Hf$_{2}$VWNi$_{2}$Si$_{6}$ in Cm, no. 8 by DFT (r2SCAN) => density 8.382 g/cm³, mean distance to the nearest neighbour 2.473 Å, lattice constant a 7.298 Å, lattice constant b 7.289 Å, lattice constant c 6.787 Å, β of the conventional cell 105.6 °